pyrochlore Dy₂Ge₂O₇(211) surface; r2SCAN meta-GGA; surface energy 1.56 J/m2
HfNiF₇ (No. 4); HSE06 hybrid DFT; calculated band gap 3.11 eV